[BEEF-vdW] Sc₂GeS (I4̄2d): mean atomic volume = 27.2 Å3/atom
[DFT-LDA] Mg2IrCu3 (R-3m): mean atomic volume = 13.9 Å3/atom